When SnBa<sub>2</sub>P<sub>2</sub> [P2<sub>1</sub>/c] is calculated with r²SCAN+rVV10, the electrons per atom (filled shells, Ba 5p) is 6.0, the band centre from the valence band top (filled shells, Ba 5p) is -13.24 eV, the electrons per atom (filled shells, Sn 5s) is 1.4, the band centre from the valence band top (filled shells, Sn 5s) is -7.48 eV, the electrons per atom (filled shells, Sn 5p) is 2.7 and the electrons per atom (filled shells, P 3p) is 4.5.
When BiRh<sub>2</sub>RbSb [I4mm] is calculated with r²SCAN+rVV10, the electrons per atom (filled shells, Rb 4p) is 6.0, the band centre from the Fermi level (filled shells, Rb 4p) is -12.76 eV, the electrons per atom (filled shells, Rh 4d) is 8.4, the band centre from the Fermi level (filled shells, Rh 4d) is -2.88 eV, the electrons per atom (filled shells, Bi 6s) is 1.7 and the band centre from the Fermi level (filled shells, Bi 6s) is -11.60 eV.